Simulation summary

monoclinic Cu₂Al₂SeS₃ (110) (C2), S termination above Al, from the bulk band edges
functional: DFT-HSE06
valence band maximum below the vacuum level: 6.18 eV